{"formula": "clean Si(001)-(2×1) surface", "case": "band of the rock of AsH2 bonded to Si (one mode per cell) at the reacting site after the step AsH3(g) → AsH2* + H* (at neighbouring atoms of two dimers in one row (bare Si and bare Ge)), slab model with a cell area of 2.4 nm²", "xc": "rev-vdW-DF2", "remark": "not checked against measurements; the product may have lower forms", "integrated IR absorption intensity per cell, polarised along the surface normal [km/mol]": 2.8}
{"formula": "polar Pca2₁ phase of Hf0.5Zr0.5O2 with 6.25 cat.% Ge and 6.25 cat.% Ce", "case": "zero external stress, single Hf14Zr14Ge2Ce2O64 SQS cell, concerted ferroelectric switching by O migration across the cation layers via Pbcm", "xc": "r²SCAN+rVV10", "mean anion–cation relative displacement [Å]": 0.801, "effective charge of an anion over its travel [e]": -2.04}
{"formula": "interstitial H near the interface of Al2O3 on Si(001)", "case": "0.2 Å into the amorphous Al2O3 from interface 1, the upper (001) face of Si against Al2O3, bonded to 1 O at charge +1, bonded to 1 Si at charge -1", "xc": "HSE06", "remark": "one site in one model; a metastable level; includes a wider rearrangement of the stack; its rebonding leaves an atom further out short of a bond; not converged with the cell's size; its depth differs with its charge; this method missed its lab check", "thermodynamic transition level ε(+1/0) relative to the Si valence band maximum [eV]": 1.04, "trap depth below the Si conduction band, +1/0 transition [eV]": 0.08, "(+1/0) charge transition level above the a-Al2O3 VBM [eV]": 3.25, "(+1/0) charge transition level below the CBM of amorphous Al2O3 [eV]": 2.19}
{"formula": "amorphous-phase Ga2O3", "case": "O atom (bonded to 3 Ga; 3.37 Å from the defect) at interstitial H (charge -1; as a hydroxyl; nearest metals Ga at 2.5 Å, Ga at 2.6 Å, Ga at 2.9 Å, Ga at 3.2 Å and Ga at 3.2 Å)", "xc": "r2SCAN", "remark": "such values missed their lab check; a learned potential made the glass; it may ionize in a larger cell; metals trap two of the electrons", "nuclear quadrupole coupling constant C_Q of ¹⁷O [MHz]": 5.65, "electric field gradient asymmetry parameter": 0.34}
{"formula": "otherwise clean AlAs(110)", "case": "reaction Ga(CH3)2* → GaCH3* + CH3* (decomposition of an adsorbed fragment; the group's CH3 moves to a surface Al atom that is three or more bonds from its site, and its Ga atom bonds to a surface As atom that is two bonds from its site) at two bonded surface atoms (Al-CH3 and As-Ga(CH3)2), 1.36 nm² cell", "xc": "transition-state theory on ωB97M-V//r²SCAN+rVV10", "remark": "r2SCAN+rVV10 missed its lab check on barriers", "base-10 logarithm of the barrier-crossing rate constant in s⁻¹ at 400 °C": 5.8, "base-10 logarithm of the barrier-crossing rate constant in s⁻¹ at 550 °C": 7.1, "base-10 logarithm of the barrier-crossing rate constant in s⁻¹ at 700 °C": 7.9}
{"formula": "TiSi2", "sg": "Cmcm", "case": "N trapped at a vacancy of Si, the lowest of the inequivalent Si sites, N next to 3 Si and 2 Ti", "xc": "r2SCAN", "remark": "not checked against measurements", "interstitial N–vacancy binding energy without zero-point correction (positive = attractive) [eV]": 0.58, "ZPE-corrected binding energy of interstitial nitrogen to the vacancy (positive for attraction) [eV]": 0.59}
{"formula": "InN(000-1)-(2×2)-In_ad, clean surface", "case": "reaction HCl(g) → Cl* + H* (dissociative adsorption; Cl goes to the In adatom and H to the N rest atom) at an adatom and the nearest rest atom (bare In and bare N), 1.30 nm² simulation cell", "xc": "r²SCAN+rVV10", "remark": "this method missed its lab check on barriers; no saddle was found", "Ea from the start of the path [eV]": 0.00}
{"formula": "isolated Fe adatom on the bare MgO(100) surface", "xc": "r²SCAN+rVV10", "remark": "this method missed its lab check on metal adatoms", "energy of adsorption from the free atom (negative for stable adsorption) [eV]": -1.708}
{"formula": "Li-Hf co-doped wurtzite AlN with 4.17% Li and 8.33% Hf on the cation sites", "case": "unstressed, one Al42Hf4Li2N48 SQS, uniform polarity inversion across the flat-layer hexagonal state", "xc": "HSE06 on r²SCAN+rVV10 geometries", "remark": "not checked against measurements", "ferroelectric switching barrier [meV per formula unit]": 157.7}
{"formula": "EtSH adsorbed on Ge(100)-(2×1), with one SH and one H on each dimer, and every SH on the same side of the row", "case": "adsorbed without dissociation, 0.78/nm²", "xc": "r²SCAN+rVV10", "energy cost of deforming the surface to its adsorbed geometry [eV]": 0.01, "adsorbate contribution to the deformation energy [eV]": 0.00, "interaction term of the adsorption energy, with adsorbate and surface in their deformed geometries [eV]": -0.44, "change in nonlocal dispersion energy on adsorption [eV]": -0.23}
{"formula": "bare Al(111)", "case": "Al atom (in C2H6Al; bonded to 2 C, and to Al of the surface) of the adsorbed product of the step AlMe3 → AlMe2* + Me*, coverage 0.91 per nm²", "xc": "r²SCAN on r²SCAN+rVV10 geometries", "remark": "the product may have lower forms", "Bader effective charge of aluminum in the ground state [e]": 1.61, "Bader charge on core-ionised Al, counting the hole's positive charge [e]": 0.65, "Bader electrons gained by the adsorbate upon core-hole creation (overestimates the charge transfer)": 1.64}
{"formula": "a 6-atom Pd cluster on bare rutile TiO2(110)", "case": "lowest form found, unreacted with the surface", "xc": "HSE06+D3(BJ)//r²SCAN+rVV10", "remark": "the same calculation in r2SCAN+rVV10 missed its lab check; depends on the slab's thickness", "binding energy per atom relative to isolated adatoms (positive = bound) [eV]": 0.73, "cluster binding energy per atom with respect to atoms in vacuum (> 0 if bound) [eV]": 2.34, "energy cost of dividing into two surface-bound clusters with 4 and 2 atoms [eV]": 1.50}
{"formula": "TaCl5 adsorbed on α-cristobalite SiO2(101) with 4.9 F per nm²", "case": "coverage 0.61 per nm², intact", "xc": "HSE06-D3//r²SCAN+rVV10", "remark": "not checked against measurements", "E_slab+ads − E_slab − E_ads,free [eV]": -0.64}
{"formula": "reaction AlH* → Al* + H* on Al/Cu-terminated η2-CuAl(001) (axes b < c < a)", "xc": "harmonic transition-state theory on optB88-vdW//rev-vdW-DF2", "remark": "the same calculation in rev-vdW-DF2 missed its lab check on barriers", "log10(kf/s⁻¹) at 200 °C": 7.4, "log10(kf/s⁻¹) at 300 °C": 8.3, "log10(kf/s⁻¹) at 400 °C": 9.0, "log10 of the reverse reaction rate per site in s⁻¹ at unit coverages and 300 °C": 9.3}
{"formula": "gas-phase dissociation Cu(nacnac)(SMe2)⁻ (in loosely held pieces) → Cu(SMe2)⁻ (as loosely held pieces) + nacnac", "case": "nacnac: N,N'-dimethyl-2,4-pentanediiminato", "xc": "ωB97M-V//ωB97X-D3(BJ)", "remark": "not checked against measurements; a ground state's spin is unsure; the ion is at best metastable; a dipole-bound anion wouldn't show in this basis", "reaction energy for dissociation at 0 K [eV]": 2.35}
{"formula": "gaseous SiF3(acac)", "case": "name: (acetylacetonato)trifluorosilane", "xc": "G0W0@ωB97X-D3(BJ)//ωB97X-D3(BJ)", "remark": "not checked against measurements", "ionisation energy of occupied level 26, counted from the highest, degenerate levels grouped [eV]": 33.6, "ionisation energy of occupied level 27, counted from the highest, degenerate levels grouped [eV]": 35.6, "ionisation energy of occupied level 28, counted from the highest, degenerate levels grouped [eV]": 36.8}
{"formula": "single Zr-for-Al substitution 4.2 Å under the mixed Al–Ni termination of NiAl(110)", "xc": "r²SCAN+rVV10 on rescaled rev-vdW-DF2 geometries", "remark": "the same calculation in rev-vdW-DF2 missed its lab check on pure metals", "energy to replace one aluminum atom with zirconium using the elemental solids as reservoirs [eV]": 1.25}
{"formula": "β-Si3N4(10-10) slab terminated by 4.5 NH2 and 4.5 NH per square nanometer of surface", "case": "Cl atom (bonded to B; accepting 2 H bonds from N; one of 3 alike) of intact adsorbed BCl3, surface concentration Γ = 0.76 nm⁻²", "xc": "HSE06 ΔSCF on r²SCAN+rVV10 geometries", "remark": "not checked against measurements", "Cl 2p3/2 binding energy shift relative to Cl bonded to B in gas-phase BCl3 [eV]": -3.28}
{"formula": "the reaction SiN(C(CH3)(NCH(CH3)2))(CH(CH3)2)* → iPr-amd* + Si* on Co/Si-terminated CoSi2(110)", "case": "iPr-amd: N,N'-diisopropylacetamidinate", "xc": "harmonic transition-state theory on RPBE//rev-vdW-DF2", "log10(kf/s⁻¹) at 200 °C": 2.3, "log10(kf/s⁻¹) at 300 °C": 4.1, "log10(kf/s⁻¹) at 400 °C": 5.4, "log10 of the reverse reaction rate per site in s⁻¹ at unit coverages and 300 °C": 8.8}
{"formula": "F on O's site in amorphous In-Ga oxide (In:Ga = 1:5)", "case": "at an O site originally bonded to Ga at 1.84 Å, Ga at 1.87 Å, In at 2.09 Å", "xc": "HISS", "remark": "a learned potential made the glass; not checked against measurements; one site in one model; includes a lasting rearrangement of the glass", "Fermi level, counted upwards from the conduction band minimum, at which the ion takes two electrons and parts into a neutral O vacancy and a distant ion (charge +1) [eV]": 0.37}
{"formula": "the reaction Ru(CH2CHCHCH2)(PhEt)* → Ru(PhEt)* + CH2CHCHCH2* on Ru(10-15) precovered with 11.8 H per nm²", "case": "1.69 nm² cell, PhEt: ethylbenzene", "xc": "harmonic transition-state theory on optB88-vdW//rev-vdW-DF2", "remark": "the same calculation in rev-vdW-DF2 missed its lab check on clean surfaces' barriers; may be too fast, as any rise to the separated fragments isn't counted", "log10 of the reactive sticking coefficient at 300 °C, neglecting site blocking by the layer": 0.0}
{"formula": "periodic bulk crystal of LaF3", "sg": "P-3c1", "case": "etch reaction LaF3(s) + 3 Hdmae(g) → La(dmae)3(g) + 3 HF(g) (dmae = 2-dimethylaminoethoxide)", "xc": "RPBE//r²SCAN+rVV10", "remark": "only r2SCAN+rVV10 has a lab check's verdict", "ΔE_rxn per atom removed (overall reaction) [eV]": 4.02}
{"formula": "C", "sg": "Fd-3m", "case": "Be on C's site next to Ge on C's site, in its lowest form at each charge", "xc": "DD-r²SCAN", "lowest eigenvalue of the elastic dipole tensor in charge state 0 (positive for lattice expansion) [eV]": 7.5, "intermediate principal elastic dipole component, charge 0 (sign convention: positive = expansive) [eV]": 44.7, "P1 in the 0 charge state (elastic dipole principal values ordered P1 ≥ P2 ≥ P3, positive for dilatation of the crystal) [eV]": 44.7}
{"formula": "rutile GeO2", "sg": "P42/mnm", "case": "interstitial Mn", "xc": "r²SCAN with HSE06 band edges", "remark": "a lower state may be missing; an unsure finite-size correction; such peaks were too low in GaN", "luminescence peak if a centre of charge +2 captures a hole radiatively [eV]": 1.25}